Task: estimate the r2SCAN+rVV10 result for PtGe2Te2S2 (C2/m) (remark: without LO-TO splitting).
Answer: highest optical phonon frequency at Γ 347 cm⁻¹

Task: estimate the r²SCAN result for orthorhombic Cu$_{2}$MgF$_{6}$ (Pnnm) (remark: without LO-TO splitting).
Answer: highest optical phonon frequency at Γ 577 cm⁻¹

Q: What does r2SCAN+U give for triclinic MgNi$_{4}$CoO$_{8}$ (P-1) (remark: without LO-TO splitting)?
A: The highest optical phonon frequency at Γ is 626 cm⁻¹.

Q: What does r²SCAN give for CdGeN2 (I-42d) (remark: without LO-TO splitting)?
A: The highest optical phonon frequency at Γ is 785 cm⁻¹.

Q: What does r2SCAN+rVV10 give for monoclinic BiS$_{2}$ (P2$_{1}$) (remark: without LO-TO splitting)?
A: The highest optical phonon frequency at Γ is 488 cm⁻¹.

Task: estimate the r²SCAN result for LaIrIn5 (P4/mmm) (remark: without LO-TO splitting).
Answer: highest optical phonon frequency at Γ 173 cm⁻¹

Q: What does r2SCAN+rVV10 give for monoclinic MnPSe$_{4}$ (C2/m) (remark: without LO-TO splitting)?
A: The highest optical phonon frequency at Γ is 374 cm⁻¹.

Q: What does r²SCAN give for monoclinic CaZn$_{3}$F$_{8}$ (Cm) (remark: without LO-TO splitting)?
A: The highest optical phonon frequency at Γ is 530 cm⁻¹.